When carbon diselenide [Pa-3] (at 1 GPa) is calculated with HSEsol, the calculated band gap is 3.13 eV.
When Ti2Te [C2/m] is calculated with PET-OMat-S (machine-learned potential), the cell volume per atom is 20.7 Å3/atom.
We ran PBEsol on pentaniobium trisilicide [P63/mcm] and found that its calculated band gap is 0.00 eV. Experimentally, Nb5Si3 (I4/mcm) has a band gap of 0 eV (metallic, no gap).
When ordered Ir2Si0.5Ge0.5 [Pmn21] is calculated with HSE06, the calculated band gap is 0.00 eV.
When BAlN2 [Pca21] (-1.5% biaxial strain in the (001) plane) is calculated with PET-OMAD-S (machine-learned potential), the total energy per atom referenced to zero strain is 6.511 meV/atom and the avg. in-plane stress (+ = tension) is -9.034 GPa.
We ran MS1 on C5H5N3O [P-1] and found that its calculated band gap is 2.91 eV.
When krypton [P63/mmc] is calculated with ωB97X, the calculated band gap is 12.92 eV. When Kr (solid, Fm-3m) is measured, the band gap is 11.7 eV.
When Ti4SnS6Se4 [P3m1] (at 0.5 GPa) is calculated with LDA, the N(E) within ~0.4 eV of EF is 0.328 states/eV per atom.